Computed values

## FeCo3B2 (space group Fmm2, #42)
r2SCAN results
mean distance from Co to its 15 nearest neighbours: 2.464 Å